Simulation summary

Mg5Ni (P4/mmm) | PET-OMat-S (machine-learned potential) (remark: without LO-TO splitting) | highest Γ-point phonon frequency: 277 cm^-1
RbKSb2S4 (#5), -0.8% biaxial strain in the (001) plane | HSE06 | theoretical energy gap: 2.44 eV
CaNiCu (Imma) | HSE06 | average DOS within approximately ±0.2 eV of the Fermi level: 0.248 states/eV per atom
Ir<sub>3</sub>Mg (Imm2, no. 44) | HISS+SOC | theoretical energy gap: 0.00 eV
TaLaCa<sub>2</sub>O<sub>6</sub> (C2/m, no. 12) | HSE06 | theoretical energy gap: 4.66 eV
Al<sub>2</sub>Sr<sub>3</sub>S<sub>6</sub> (I4/mmm, no. 139) | r2SCAN (remark: doubtful: the gap is so narrow that the bands may be inverted) | CBM effective mass: 0.42 m_e
Cd<sub>2</sub>Ge (Fm-3m, no. 225) | r2SCAN+D3(BJ) | theoretical energy gap: 0.00 eV
Ba<sub>6</sub>SiGeO<sub>2</sub> (Imm2, no. 44), at 2 gigapascals | LDA (remark: without LO-TO splitting) | highest Γ-point phonon frequency: 343 cm^-1